According to AM05, Li2Pb5 (space group P4/mbm) has a V/N of 26.7 Å3/atom.

According to PBEsol, Y3Sc2In3N8 (space group Cm) (+2% biaxial strain in the (010) plane) has a V/N of 13.3 Å3/atom.